DFT results

At the MACE-MPA-0 (machine-learned potential) level, the trigonal CrMo<sub>2</sub>N<sub>4</sub>V(11-20) surface in P3m1 (thickness t = 5.5 Å) shows a surface energy σ of 1.84 J/m^2. According to optB88-vdW, the (101) surface of Sc5RhAg4 in P4/mmm (6.5 Å film) (remark: doubtful: it includes the strain energy of another functional's geometry) has a surface energy σ of 1.45 J/m^2. According to HSE06, the monoclinic LiNaSe<sub>2</sub>Zn(010) surface in C2/m (thickness t = 6.1 Å) has a surface energy σ of 0.50 J/m^2. According to r2SCAN, the orthorhombic BaS<sub>3</sub>Sn(010) surface in Pnma (thickness t = 3.9 Å) has a surface energy σ of 0.23 J/m^2. At the HISS level, the tetragonal Br<sub>5</sub>Cs<sub>2</sub>Ni(100) surface in I4mm (thickness t = 18.8 Å) (remark: doubtful: it includes the strain energy of another functional's geometry) shows a surface energy σ of 0.10 J/m^2. At the GAM level, the tetragonal AgCo<sub>2</sub>Ni(110) surface in P4mm (thickness t = 3.7 Å) (remark: doubtful: it includes the strain energy of another functional's geometry) shows a surface energy σ of 1.63 J/m^2. At the r2SCAN level, the orthorhombic Ba<sub>2</sub>CuO<sub>3</sub>(100) surface in Immm (thickness t = 3.8 Å) shows a surface energy σ of 0.75 J/m^2. According to r2SCAN, the (11-20) surface of Ti2PdN in R-3m (8.8 Å film) has a surface energy σ of 2.12 J/m^2.